{"formula": "baddeleyite-type HfO2", "case": "barium–vacancy complex (Ba_Hf–V_O), charge +1, spin 1/2, on the O site with 3 Hf at a mean 2.08 Å, about C1 symmetry, nucleus: Hf with 7 O at 2.05 to 2.26 Å, 2.25 Å from the atom with the most spin", "xc": "HSE06", "remark": "this charge is never the stable one; the isotropic part lacks core polarization", "smallest-magnitude principal value of the ¹⁷⁷Hf hyperfine tensor [MHz]": -10.9, "¹⁷⁷Hf A-tensor eigenvalue of intermediate magnitude [MHz]": -11.6, "largest-magnitude principal value of the ¹⁷⁷Hf hyperfine tensor [MHz]": -12.2}
{"formula": "HfSiO4", "sg": "I41/amd", "case": "lanthanum–lanthanum complex (La_Hf–La_Hf), charge -1, spin 1/2, about C2h symmetry, nucleus: Hf with 8 O at 2.07 to 2.33 Å, 4.51 Å from the atom with the most spin, mean of 2 alike", "xc": "HSE06", "remark": "the isotropic part lacks core polarization", "smallest-magnitude principal value of the ¹⁷⁷Hf hyperfine tensor [MHz]": -2.22, "¹⁷⁷Hf A-tensor eigenvalue of intermediate magnitude [MHz]": 2.33, "largest-magnitude principal value of the ¹⁷⁷Hf hyperfine tensor [MHz]": -2.93}
{"formula": "HfZrO4", "sg": "Pc", "case": "scandium–yttrium complex (Sc_Hf–Y_Hf), polar orthorhombic phase, Hf and Zr in alternate (001) planes, charge -1, spin 1/2, about C1 symmetry, nucleus: Hf with 7 O at 2.08 to 2.23 Å, 3.58 Å from the atom with the most spin", "xc": "HSE06", "remark": "this charge is never the stable one; the isotropic part lacks core polarization", "smallest-magnitude principal value of the ¹⁷⁷Hf hyperfine tensor [MHz]": -12.3, "¹⁷⁷Hf A-tensor eigenvalue of intermediate magnitude [MHz]": -12.7, "largest-magnitude principal value of the ¹⁷⁷Hf hyperfine tensor [MHz]": -13.4}